Simulation summary

When CdZnS2 (P-4m2) (-4.5% uniaxial strain along [100]) is calculated with r2SCAN meta-GGA, the elastic strain energy is 10.97 meV atom⁻¹ and the σ<sub>uniaxial</sub> (tensile > 0) is -3.459 GPa.
We ran GGA-PBEsol on MoRu (P-6m2, hexagonal) ((0001) in-plane biaxial strain of +2.4%, no out-of-plane cell relaxation) and found that its N(E) within ~0.2 eV of E<sub>F</sub> is 1.020 states/eV per atom, its average Fermi velocity is 4.540 10⁵ m/s, its elastic strain energy is 34.87 meV atom⁻¹ and its half-trace of the in-plane stress tensor (compression negative) is 14.97 GPa.
When Pt<sub>3</sub>Ni<sub>3</sub>Sb<sub>2</sub> (P-4m2, tetragonal) is calculated with GGA-PBEsol, the atomic volume is 14.6 Å³/atom.
We ran PET-OMat-S+D3(BJ) (machine-learned potential) on Bi<sub>2</sub>S<sub>2</sub>Se (P-3m1, trigonal) and found that its ΔE<sub>f</sub> is -0.04 eV atom⁻¹.